{"formula": "BaRu2Cd", "sg": "R-3m", "xc": "LDA", "enthalpy of formation [eV/atom]": 0.38}